formula, symmetry, case, method, remark, result
Sc2SeTe, P6_3/mmc, "Cl dopant on a Te site (Cl_Te), 1 in 8", DFT (PBEsol), -, density of states within about 0.4 eV of the Fermi level 0.488 states/eV per atom
Zr2IrNi3Si4, P-4m2, -, hybrid DFT (HSE06), -, density of states within about 0.4 eV of the Fermi level 0.270 states/eV per atom
HfSe2SnTe2, P-3m1, "neutral Te-on-Sn antisite defect (Te_Sn), 24-atom cell", rev-vdW-DF2, -, density of states within about 0.4 eV of the Fermi level 0.183 states/eV per atom
hexagonal ZrO, P-62m, -, TASK, -, density of states within about 0.4 eV of the Fermi level 0.034 states/eV per atom
MoRu4Al3, I4/mmm, -, rev-vdW-DF2, -, density of states within about 0.4 eV of the Fermi level 0.483 states/eV per atom
GeHf4Si3Ti2, Amm2, -, optB88-vdW, -, density of states within about 0.4 eV of the Fermi level 0.799 states/eV per atom; energy of mixing from Hf2TiSi2 and Hf2TiGe2 in the P4/mbm structure 1.932 meV/atom
BiPd9V2, P4/mmm, "neutral Pd vacancy defect (Va_Pd) (site 4 of 4), 24-atom cell", AM05, -, density of states within about 0.4 eV of the Fermi level 0.967 states/eV per atom; spin polarisation near the Fermi level 57.82 %; net spin moment of the cell 5.848 μB; largest spin moment on one atom 1.504 μB
Sc2Ag3Ga2, C2/m, "Hg substituting for Ga, 1 in 8", r²SCAN-L, -, density of states within about 0.4 eV of the Fermi level 0.570 states/eV per atom
CrTi, P6_3/mmc, "vanadium dopant on a Cr site, 1 in 18", DFT (PBEsol), -, density of states within about 0.4 eV of the Fermi level 1.269 states/eV per atom
Co3NiSi6V2, R3m, -, DFT (PBEsol), -, density of states within about 0.4 eV of the Fermi level 0.443 states/eV per atom
Al4Cu2Ni, I4/mmm, -, DFT (r2SCAN), -, density of states within about 0.4 eV of the Fermi level 0.231 states/eV per atom
Au6ScZr2, C2/m, -, BEEF-vdW, -, density of states within about 0.4 eV of the Fermi level 0.483 states/eV per atom
Al5Mo, P6_322, "Hf dopant on a Mo site (Hf_Mo), 1 in 8", DFT (r2SCAN), -, density of states within about 0.4 eV of the Fermi level 0.220 states/eV per atom
ScZnGaAl, Pmmm, -, r²SCAN+rVV10, -, density of states within about 0.4 eV of the Fermi level 0.290 states/eV per atom
CuIr4P3Y2, P-4m2, "S dopant on a P site (S_P) (4-fold site), 1 in 12", DFT (r2SCAN), "doubtful: the average over energy may be far from the value at the Fermi level itself, and can even change the other way", density of states within about 0.4 eV of the Fermi level 0.346 states/eV per atom
Ag2S6SbV3, P31m, "P dopant on a S site (P_S) (3-fold site), 1 in 18", r²SCAN-L, -, density of states within about 0.4 eV of the Fermi level 0.610 states/eV per atom